Simulation summary

| Compound | Space group | System | Theory | Result |
|---|---|---|---|---|
| AlAgTa6 | Pm-3, cubic | +1.5% isotropic strain within the (001) plane | EAM (force field) | strain energy 7.909 meV atom⁻¹; average of the two in-plane principal stresses (tension taken as positive) 4.463 GPa |
| Ba2ZnMoO6 | Fm-3m | -2.25% biaxial strain in the (001) plane | PBEsol | strain energy 8.818 meV atom⁻¹; average of the two in-plane principal stresses (tension taken as positive) -4.933 GPa |
| rutile SnO2 | P42/mnm | -1.5% uniaxial strain along [001] | LDA | strain energy 2.798 meV atom⁻¹; uniaxial tensile stress (negative in compression) -5.142 GPa |
| Zn2SSe | P3m1, trigonal | uniaxially strained by +2% along [11-20] | Stillinger-Weber (force field) | strain energy 2.197 meV atom⁻¹; uniaxial tensile stress (negative in compression) 1.673 GPa |
| SrHF | F-43m | +1.5% biaxial strain in the (001) plane, other dimensions held | LAK | strain energy 2.470 meV atom⁻¹; average of the two in-plane principal stresses (tension taken as positive) 1.920 GPa |
| CuCaP | P63/mmc, hexagonal | uniaxially strained by -3% along [0001] | r2SCAN | strain energy 4.974 meV atom⁻¹; uniaxial tensile stress (negative in compression) -2.973 GPa |
| InGa2P2As | Imm2 | +1.2% uniaxial strain along [100] | PBE | strain energy 1.075 meV atom⁻¹; uniaxial tensile stress (negative in compression) 1.200 GPa |
| SnGeSi4N8 | Pm, monoclinic | (001)-plane biaxial strain: +3%, cell clamped out of plane | PET-MAD-S 1.6 (machine-learned potential) | strain energy 29.24 meV atom⁻¹; average of the two in-plane principal stresses (tension taken as positive) 13.14 GPa |